At the DFT (PBEsol) level, intermetallic LuIr₃Ga₂ (P6/mmm, no. 191) shows an E_f of -0.6 eV per atom.
According to DFT (r2SCAN), intermetallic TaNb₆W₃ (P2₁/m, no. 11) has an E_f of 0.0 eV per atom.